Crystal, Symmetry, Case, Method, Remark, Lowest principal value of the force dipole tensor at defect charge q = 0 (positive when it dilates the crystal) [eV], Middle principal value of the elastic dipole tensor P_ij at q = 0 (positive = expands the crystal) [eV], Largest principal value of the elastic dipole tensor in charge state 0 (positive for lattice expansion) [eV]
4H-SiC, P63mc, "S on C's site next to Ti on Si's site, in its lowest form at each charge", DFT-r2SCAN, not checked against measurements, 14.3, 25.8, 25.8
monoclinic HfO2, "P2_1/c, monoclinic", "aluminum-for-hafnium substitution paired with a copper interstitial defect (Al_Hf–Cu_i), ground-state structure at each charge state q", DFT-r2SCAN, not checked against measurements, -6.5, 2.1, 6.5